crystal & symmetry & method & result \\
\hline
orthorhombic Li$_3$Au$_2$I$_5$ & C222$_1$ & DFT-HSE06 & theoretical minimum direct band gap 3.50 eV; theoretical E$_g$^SOC 3.18 eV \\
monoclinic HfGeTe$_2$Se & P2$_1$/m & r²SCAN+rVV10 & theoretical minimum direct band gap 0.34 eV \\
rhombohedral YGaTe$_2$ & R$\bar{3}$m & DFT-HSE06 & theoretical minimum direct band gap 1.32 eV \\
monoclinic USb$_2$O$_6$ & C2/m & DFT-HSE06 & theoretical minimum direct band gap 2.60 eV \\